First-principles data

Ir3PdGeSi3 (space group Pm)
functional: r2SCAN
volume per atom: 14.8 A^3/atom